Calculated properties

Ba6Pd2Zn [No. 162] by DFT (PBEsol) => lowest optical-branch frequency at the BZ center (negative for an imaginary mode) 40.34 cm^-1
C2CrTi [No. 194], neutral vacant carbon site, 32-atom cell by DFT (r2SCAN) => average DOS within approximately ±0.4 eV of the Fermi level 0.361 states/eV per atom